DFT results

When bis(ethylcyclopentadienyl)ruthenium adsorbed on a full inhibitor layer of aniline (bound by aniline → aniline*; 3.3 per nm²), less one molecule per cell, on amorphous HfO2 with 6.7 F per nm² (1.19 nm² cell) is calculated with HSE06-D3(BJ)//r2SCAN+rVV10 (remark: not checked against measurements; one patch of a glass that a learned potential made; the slab has a lower form), the molecular adsorption energy (negative if bound) is -1.23 eV.

We ran optB88-vdW//r2SCAN+rVV10 on the reaction MoCl5 → MoCl4* + Cl* at a full inhibitor layer of aniline (bound by aniline → C6H6N* + ½ H2; 4.0 per nm²) on (0001)-oriented Ru with a (2×2) superstructure of hcp-bound O (one O per four surface Ru atoms) (1.76 nm² cell) (remark: not checked against measurements) and found that its energy change of reaction from isolated reactants to adsorbed products is -0.99 eV.

We ran transition-state theory on rev-vdW-DF2//r2SCAN+rVV10 on the reaction [C3H7O]* + HfCl4 → Cl* + [C3H7O]HfCl3 at a full inhibitor layer of isopropanol (bound by iPrOH → C3H7O* + ½ H2; 3.4 per nm²) on clean (111) facet of Cu (1.48 nm² cell, gas at 10 Pa) (remark: not checked against measurements; an upper limit; with estimated vibrations) and found that its log10 of the reaction probability at 250 °C is 0.0.

When the reaction O-H* + HfCp(NMe2)3 → O-Hf(C5H5)(NMe2)2* + HNMe2 (HfCp(NMe2)3 = (cyclopentadienyl)tris(dimethylamido)hafnium) at a full inhibitor layer of (dimethylamino)dimethyl(octyl)silane (bound by SiMe2(nOct)(NMe2) + H* → SiC10H23* + C2H7N; 2.8 per nm²) on amorphous SiO2 with 4.1 OH/nm² (1.45 nm² cell, gas at 10 Pa) is calculated with transition-state theory on HSE06-D3(BJ)//r2SCAN+rVV10 (remark: not checked against measurements; from a constrained structure, not a true saddle; one patch of a glass that a learned potential made; the final products' energy is unknown; the slab has a lower form; with estimated vibrations), the log10 of the net rate per site in s⁻¹ at 150 °C, ignoring competing reactions is -53.6, the log10 of the net rate per site in s⁻¹ at 250 °C, ignoring competing reactions is -44.3 and the log10 of the net rate per site in s⁻¹ at 350 °C, ignoring competing reactions is -38.0.

When the reaction [C4H9S]* + Y(MeCp)3 → MeCp* + [C4H9S]Y(MeCp)2 (Y(MeCp)3 = tris(methylcyclopentadienyl)yttrium) at a full inhibitor layer of butanethiol (bound by BuSH → C4H9S* + ½ H2; 5.6 per nm²) on TiN(100) (clean surface) (1.78 nm² cell, gas at 10 Pa) is calculated with transition-state theory on r2SCAN+rVV10 (remark: not checked against measurements; an inhibitor lifts off the surface, over an unknown barrier; from a constrained structure, not a true saddle; the reference layer relaxed to a lower form; with estimated vibrations), the log10 of the reaction probability at 250 °C is -47.2.

We ran r2SCAN+rVV10 on the reaction C6H5* + H2O → C6H6 + OH* at a full inhibitor layer of C6H6 (bound by C6H6 → C6H5* + ½ H2; 2.7 per nm²) on bare W(110) (1.48 nm² cell) (remark: this method missed its lab check on layers' densities and losses) and found that its ΔE‡ relative to the separated reactants is -0.29 eV, its energy change of reaction from isolated reactants to adsorbed products is -0.86 eV, its ΔEr for non-interacting reactants going to non-interacting products is 0.58 eV and its desorption energy of the gaseous by-product is 1.45 eV.

We ran RPBE//r2SCAN+rVV10 on the reaction HfCp(NMe2)3 → C11H22HfN3* + H* (by C-H scission, on the surface's metal atoms; HfCp(NMe2)3 = (cyclopentadienyl)tris(dimethylamido)hafnium) on (110) face of molybdenum with a half monolayer of atomic oxygen adsorbed in threefold hollow positions (2×1 periodicity) (1.12 nm² cell) (remark: r2SCAN+rVV10 missed its lab check on barriers; a lower path may exist; other bonds change too) and found that its ΔE‡ relative to the separated reactants is 2.44 eV.